First-principles data

Formula	Space group	Case	Functional	Remark	Result
Au5Sn	R32	neutral Sn vacancy, 24-atom cell	LDA	doubtful	density of states N(E) averaged over approximately E_F ± 0.4 eV 0.357 states/eV per atom
C3 Hf2 W2	R-3m	neutral C antisite on the Hf site (C_Hf), 28-atom cell	PBE	-	mean outward relaxation of the nearest neighbours around the defect -0.028 Å; maximum host-atom displacement 0.224 Å
Ag1 In1 S2	R-3m	(11-20) slab, 3.8 Å film	PBE	-	mean distance to the closest neighbouring atom 2.370 Å; height difference between the highest and lowest nuclei in the film 3.157 Å; separation of the closest pair of atoms 2.332 Å
ordered Ga0.5Al0.5N	P3m1	-	SevenNet-0+D3(BJ) (machine-learned potential)	-	second-order elastic constant C44 92.37 GPa; ν (Hill average) 0.281; longitudinal wave speed c_L in a polycrystal 8.327 km s⁻¹; transverse sound velocity v_t of the polycrystalline aggregate 4.599 km s⁻¹; Debye temperature (elastic) 687.3 K
Ni	-	(111) slab, about 14 Å thick, with Pd for the outermost Ni	LDA	-	total magnetic moment per atom 0.48 Bohr magnetons per atom
hP12-WB2	P63/mmc	neutral native B interstitial (B_i), 48-atom cell, B-rich	PBE	doubtful: it includes the strain energy of another functional's geometry	E_form 3.30 eV
ordered InAs0.6Sb0.4	I-4m2	(100) slab, 4.4 Å film	PBE+D4	doubtful: it includes the strain energy of another functional's geometry	specific surface energy 0.51 J/m2
tetragonal BaO2	-	(001) slab, 13.5 Å film	r2SCAN	-	mean distance to the closest neighbouring atom 1.886 Å; height difference between the highest and lowest nuclei in the film 11.79 Å; separation of the closest pair of atoms 1.492 Å
Heusler LiPd2Ga	Fm-3m	(110) slab, 8.4 Å film	LDA	-	density of states N(E) averaged over approximately E_F ± 0.2 eV 0.431 states/eV per atom
PdNiGe2	P21/m	-	MACE-MPA-0 (machine-learned potential)	-	volume per atom 15.1 Å³ per atom
Al2 Ga1 O6 Y1	R3	-	PBE	-	longitudinal wave speed c_L in a polycrystal 7.572 km s⁻¹; transverse sound velocity v_t of the polycrystalline aggregate 4.053 km s⁻¹; Debye temperature (elastic) 618.7 K
orthorhombic LiMgN	-	(001) slab, 7.5 Å film	PBEsol	-	ionization potential (IP) 2.82 eV
H1 Li4 N1	I41/a	(001) slab, 9.8 Å film	LAK	-	ionization potential (IP) 2.47 eV
Sb2 Te3	-	ultrathin sheet	HSE06@PBE	-	calculated bandgap 1.15 eV
Hg1 Te6 Zn5	Cm	(010) slab, 6.5 Å film	PBEsol+D3	-	electron affinity (EA) 3.55 eV
Ge2 Ni1 Pd2 Ru1	P4/nmm	(100) slab, 5.5 Å film	SevenNet-0 (machine-learned potential)	-	specific surface energy 1.38 J/m2